Computed values

According to r²SCAN, KLuMnS3 (#63) has an electron density-of-states effective mass of 5.1 m₀, an electron effective density of states (Nc) at 300 K of 2.9e+20 cm^-3, an energy offset of the next same-spin conduction band of 0.04 eV, a m_h* of 3.3 m₀, an effective hole mass for density of states calculations of 6.0 m₀ and an effective density of states for holes at T = 300 K of 3.7e+20 cm^-3.
According to r²SCAN, Na2SSe (#187) has an electron density-of-states effective mass of 0.48 m₀, an electron effective density of states (Nc) at 300 K of 8.3e+18 cm^-3, an energy separation between the two lowest conduction bands of 1.44 eV, a m_h* of 2.1 m₀, an effective hole mass for density of states calculations of 3.9 m₀ and an effective density of states for holes at T = 300 K of 2e+20 cm^-3.
At the r²SCAN level, BaNp2O7Rb2 (#139) shows an electron density-of-states effective mass of 6.3 m₀, an electron effective density of states (Nc) at 300 K of 4e+20 cm^-3, an energy offset of the next same-spin conduction band of 0.05 eV, a m_h* of 2.6 m₀, an effective hole mass for density of states calculations of 3.4 m₀ and an effective density of states for holes at T = 300 K of 1.6e+20 cm^-3.
At the r²SCAN level, LiAuCm4O8 (#65) shows an electron density-of-states effective mass of 3.4 m₀, an electron effective density of states (Nc) at 300 K of 1.6e+20 cm^-3, an energy offset of the next same-spin conduction band of 2.06 eV, a m_h* of 2.7 m₀, an effective hole mass for density of states calculations of 5.3 m₀ and an effective density of states for holes at T = 300 K of 3e+20 cm^-3.
At the r²SCAN+rVV10 level, mercury(I) azide (HgN3) (#14) shows an electron density-of-states effective mass of 1.8 m₀, an electron effective density of states (Nc) at 300 K of 6.1e+19 cm^-3, an energy separation between the two lowest conduction bands of 0.13 eV, a m_h* of 0.84 m₀, an effective hole mass for density of states calculations of 1.8 m₀ and an effective density of states for holes at T = 300 K of 5.8e+19 cm^-3.
At the r²SCAN level, CrMgO6Pa (#5) shows an electron density-of-states effective mass of 2.2 m₀, an electron effective density of states (Nc) at 300 K of 8.5e+19 cm^-3, an energy offset of the next same-spin conduction band of 0.17 eV, a ΔE from CBM to opposite-spin CBM of 0.90 eV, a m_h* of 3.5 m₀ and an effective hole mass for density of states calculations of 3.5 m₀.
According to r²SCAN, GdAgSeS (P21) has an electron density-of-states effective mass of 0.42 m₀, an electron effective density of states (Nc) at 300 K of 6.8e+18 cm^-3, an energy offset of the next same-spin conduction band of 0.24 eV, a m_h* of 0.65 m₀, an effective hole mass for density of states calculations of 0.63 m₀ and an effective density of states for holes at T = 300 K of 1.2e+19 cm^-3.
At the r²SCAN+rVV10 level, F2HgO6S2 (#147) shows an electron density-of-states effective mass of 1.0 m₀, an electron effective density of states (Nc) at 300 K of 2.6e+19 cm^-3, an energy separation between the two lowest conduction bands of 3.81 eV, a m_h* of 3.0 m₀, an effective hole mass for density of states calculations of 12 m₀ and an effective density of states for holes at T = 300 K of 1.1e+21 cm^-3.
At the r²SCAN level, PrSc3(BO3)4 (C2/c) shows an electron density-of-states effective mass of 11 m₀, an electron effective density of states (Nc) at 300 K of 9.3e+20 cm^-3, an energy separation between the two lowest conduction bands of 0.00 eV, a m_h* of 3.3 m₀, an effective hole mass for density of states calculations of 3.5 m₀ and an effective density of states for holes at T = 300 K of 1.6e+20 cm^-3.
According to r²SCAN, Ca4Nb2O9 (P21/c) has an electron density-of-states effective mass of 2.1 m₀, an electron effective density of states (Nc) at 300 K of 7.9e+19 cm^-3, an energy separation between the two lowest conduction bands of 0.00 eV, a m_h* of 21 m₀, an effective hole mass for density of states calculations of 16 m₀ and an effective density of states for holes at T = 300 K of 1.6e+21 cm^-3.
According to r²SCAN+rVV10, Cl2CsILi2 (#11) has an electron density-of-states effective mass of 0.41 m₀, an electron effective density of states (Nc) at 300 K of 6.6e+18 cm^-3, an energy separation between the two lowest conduction bands of 0.35 eV, a m_h* of 3.5 m₀, an effective hole mass for density of states calculations of 3.7 m₀ and an effective density of states for holes at T = 300 K of 1.8e+20 cm^-3.
At the r²SCAN+rVV10 level, Rb8CmO6 (#2) shows an electron density-of-states effective mass of 4.9 m₀, an electron effective density of states (Nc) at 300 K of 2.7e+20 cm^-3, an energy offset of the next same-spin conduction band of 0.77 eV, a ΔE from CBM to opposite-spin CBM of 0.88 eV, a m_h* of 14 m₀ and an effective hole mass for density of states calculations of 10 m₀.
According to r²SCAN+rVV10, Br8Li3MgTl3 (#166) has an electron density-of-states effective mass of 0.42 m₀, an electron effective density of states (Nc) at 300 K of 6.9e+18 cm^-3, an energy separation between the two lowest conduction bands of 0.82 eV, a m_h* of 0.69 m₀, an effective hole mass for density of states calculations of 1.1 m₀ and an effective density of states for holes at T = 300 K of 2.9e+19 cm^-3.
According to r²SCAN+rVV10, C12H28Cd3N30O2 (#5) has an electron density-of-states effective mass of 3.2 m₀, an electron effective density of states (Nc) at 300 K of 1.4e+20 cm^-3, an energy separation between the two lowest conduction bands of 0.81 eV, a m_h* of 28 m₀, an effective hole mass for density of states calculations of 16 m₀ and an effective density of states for holes at T = 300 K of 1.6e+21 cm^-3.
According to r²SCAN, GeHgO6W (#149) has an electron density-of-states effective mass of 0.80 m₀, an electron effective density of states (Nc) at 300 K of 1.8e+19 cm^-3, an energy separation between the two lowest conduction bands of 0.58 eV, a m_h* of 1.0 m₀, an effective hole mass for density of states calculations of 1.7 m₀ and an effective density of states for holes at T = 300 K of 5.4e+19 cm^-3.
According to r²SCAN+U, Ba2NiO6Pu (#225) has an electron density-of-states effective mass of 15 m₀, an electron effective density of states (Nc) at 300 K of 1.5e+21 cm^-3, an energy offset of the next same-spin conduction band of 0.00 eV, a ΔE from CBM to opposite-spin CBM of 0.71 eV, a m_h* of 2.9 m₀ and an effective hole mass for density of states calculations of 1.7 m₀.
According to r²SCAN, F12Rb4TlZn3 (#229) has an electron density-of-states effective mass of 6.2 m₀, an electron effective density of states (Nc) at 300 K of 3.9e+20 cm^-3, an energy offset of the next same-spin conduction band of 4.01 eV, a m_h* of 3.2 m₀, an effective hole mass for density of states calculations of 6.9 m₀ and an effective density of states for holes at T = 300 K of 4.5e+20 cm^-3.
At the r²SCAN level, Ag3Cu3P2S8 (#1) shows an electron density-of-states effective mass of 0.26 m₀, an electron effective density of states (Nc) at 300 K of 3.2e+18 cm^-3, an energy separation between the two lowest conduction bands of 0.53 eV, a m_h* of 0.93 m₀, an effective hole mass for density of states calculations of 0.94 m₀ and an effective density of states for holes at T = 300 K of 2.3e+19 cm^-3.
At the r²SCAN level, LiNpSe2 (#166) shows an electron density-of-states effective mass of 0.61 m₀, an electron effective density of states (Nc) at 300 K of 1.2e+19 cm^-3, an energy offset of the next same-spin conduction band of 0.65 eV, a ΔE from CBM to opposite-spin CBM of 0.61 eV, a m_h* of 0.94 m₀ and an effective hole mass for density of states calculations of 1.1 m₀.
At the r²SCAN level, NdZnAsO (P4/nmm) shows an electron density-of-states effective mass of 0.32 m₀, an electron effective density of states (Nc) at 300 K of 4.5e+18 cm^-3, an energy separation between the two lowest conduction bands of 0.30 eV, a m_h* of 0.44 m₀, an effective hole mass for density of states calculations of 2.0 m₀ and an effective density of states for holes at T = 300 K of 7.2e+19 cm^-3.
At the r²SCAN+U level, CrLi3O8V4 (#12) shows an electron density-of-states effective mass of 1.3 m₀, an electron effective density of states (Nc) at 300 K of 3.8e+19 cm^-3, an energy offset of the next same-spin conduction band of 1.60 eV, a ΔE from CBM to opposite-spin CBM of 0.02 eV, a m_h* of 1.1 m₀ and an effective hole mass for density of states calculations of 2.1 m₀.
According to r²SCAN+rVV10, BrCl5Cs2Ir (#107) has an electron density-of-states effective mass of 8.0 m₀, an electron effective density of states (Nc) at 300 K of 5.7e+20 cm^-3, an energy offset of the next same-spin conduction band of 1.78 eV, a m_h* of 4.6 m₀, an effective hole mass for density of states calculations of 3.9 m₀ and an effective density of states for holes at T = 300 K of 1.9e+20 cm^-3.
At the r²SCAN+rVV10 level, RbTl2SeF (P21/m) shows an electron density-of-states effective mass of 0.75 m₀, an electron effective density of states (Nc) at 300 K of 1.6e+19 cm^-3, an energy separation between the two lowest conduction bands of 0.86 eV, a m_h* of 0.50 m₀, an effective hole mass for density of states calculations of 1.4 m₀ and an effective density of states for holes at T = 300 K of 4.4e+19 cm^-3.
At the r²SCAN+U level, AlF6FeTl (#5) shows an electron density-of-states effective mass of 1.2 m₀, an electron effective density of states (Nc) at 300 K of 3.5e+19 cm^-3, an energy offset of the next same-spin conduction band of 0.23 eV, a ΔE from CBM to opposite-spin CBM of 0.18 eV, an effective hole mass for density of states calculations of 27 m₀ and an effective density of states for holes at T = 300 K of 3.6e+21 cm^-3.
At the r²SCAN+rVV10 level, GdSb3Sr3 (#9) shows an electron density-of-states effective mass of 2.1 m₀, an electron effective density of states (Nc) at 300 K of 7.9e+19 cm^-3, an energy offset of the next same-spin conduction band of 0.07 eV, a m_h* of 0.36 m₀, an effective hole mass for density of states calculations of 0.47 m₀ and an effective density of states for holes at T = 300 K of 8.1e+18 cm^-3.
At the r²SCAN level, Cs3Sr2F7 (I4/mmm) shows an electron density-of-states effective mass of 0.51 m₀, an electron effective density of states (Nc) at 300 K of 9.2e+18 cm^-3, an energy separation between the two lowest conduction bands of 0.83 eV, an effective hole mass for density of states calculations of 40 m₀, an effective density of states for holes at T = 300 K of 6.5e+21 cm^-3 and a valence-band separation E_v1 − E_v2 of 0.05 eV.
According to r²SCAN+rVV10, FGdHI (#166) has an electron density-of-states effective mass of 44 m₀, an electron effective density of states (Nc) at 300 K of 7.3e+21 cm^-3, an energy offset of the next same-spin conduction band of 0.00 eV, a m_h* of 1.6 m₀, an effective hole mass for density of states calculations of 3.1 m₀ and an effective density of states for holes at T = 300 K of 1.4e+20 cm^-3.
According to r²SCAN+rVV10, C32H28CuN4O8 (P-1) has an electron density-of-states effective mass of 4.6 m₀, an electron effective density of states (Nc) at 300 K of 2.5e+20 cm^-3, an energy offset of the next same-spin conduction band of 0.10 eV, a ΔE from CBM to opposite-spin CBM of 0.02 eV, an effective hole mass for density of states calculations of 14 m₀ and an effective density of states for holes at T = 300 K of 1.3e+21 cm^-3.
According to r²SCAN+rVV10, C4H6N8O8 (#4) has an electron density-of-states effective mass of 19 m₀, an electron effective density of states (Nc) at 300 K of 2e+21 cm^-3, an energy separation between the two lowest conduction bands of 0.00 eV, a m_h* of 7.1 m₀, an effective hole mass for density of states calculations of 8.4 m₀ and an effective density of states for holes at T = 300 K of 6.1e+20 cm^-3.
According to r²SCAN, Cs2O12RuTe3 (#166) has an electron density-of-states effective mass of 6.7 m₀, an electron effective density of states (Nc) at 300 K of 4.4e+20 cm^-3, an energy offset of the next same-spin conduction band of 0.03 eV, a m_h* of 8.2 m₀, an effective hole mass for density of states calculations of 11 m₀ and an effective density of states for holes at T = 300 K of 8.6e+20 cm^-3.
According to r²SCAN, alpha-BIBO (#5) has an electron density-of-states effective mass of 0.88 m₀, an electron effective density of states (Nc) at 300 K of 2.1e+19 cm^-3, an energy separation between the two lowest conduction bands of 1.67 eV, a m_h* of 2.4 m₀, an effective hole mass for density of states calculations of 3.9 m₀ and an effective density of states for holes at T = 300 K of 1.9e+20 cm^-3.
According to r²SCAN+rVV10, C14H9ClN2O2 (#4) has an electron density-of-states effective mass of 9.3 m₀, an electron effective density of states (Nc) at 300 K of 7.1e+20 cm^-3, an energy separation between the two lowest conduction bands of 0.00 eV, a m_h* of 6.1 m₀, an effective hole mass for density of states calculations of 12 m₀ and an effective density of states for holes at T = 300 K of 1e+21 cm^-3.